hexagonal zirconium(III) nitride (ZrN) (P63/mmc, No. 194) | PBE | lowest ω_opt(Γ) (< 0 if imaginary) 172.7 cm-1
trigonal Ca2Mg4PBi3 (P3m1, No. 156) | PET-OMAD-S (machine-learned potential) | lowest ω_opt(Γ) (< 0 if imaginary) 43.11 cm-1
tetragonal perovskite barium metatitanate | SevenNet-0 (machine-learned potential) | lowest ω_opt(Γ) (< 0 if imaginary) -96.66 cm-1
rhombohedral MoSnLiNaO6 (R3, No. 146) | PBEsol | lowest ω_opt(Γ) (< 0 if imaginary) -30.67 cm-1